Calculated properties

| compound | space group | system | functional | remark | result |
|---|---|---|---|---|---|
| AlIn3Ga2As6 | P1 | - | GGA-PBEsol | - | formation energy per atom -0.26 eV per atom |
| trigonal Pb6SeTe5 | P-3m1 | - | HSE06@PBE | - | theoretical bandgap 0.99 eV |
| Nb2SC MAX phase | P63/mmc | B substituting for C, 1 in 8 | GGA-PBEsol | - | density of electronic states g(E) within roughly 0.4 eV on either side of the Fermi level 0.421 states/eV per atom |
| trigonal Zn2STe | P3m1 | - | r2SCAN+SOC | - | cell volume per atom 24.0 Å3/atom |
| FeSi-type cobalt monogermanide | - | (001) slab, 13.9 Å thick layer | optB86b-vdW | - | E_vac − EF 4.70 eV |
| cubic CoCu3 | Pm-3m | (111) slab, 6.1 Å thick layer | PW91 | - | density of electronic states g(E) within roughly 0.2 eV on either side of the Fermi level 1.043 states/eV per atom; spin polarization around the Fermi energy -72.47 %; max. atomic spin moment ms 1.437 Bohr magnetons |
| tetragonal Al3PAs2 | I-4m2 | (100) slab, 8.0 Å thick layer | r2SCAN meta-GGA | - | specific surface energy 0.91 J/m² |
| monoclinic ScGaInN3 | Pm | - | RPBE | doubtful: it includes the strain energy of another functional's geometry | mixing enthalpy with respect to P21/m Sc2InN3 and P21/m Ga2InN3 57.12 meV per atom |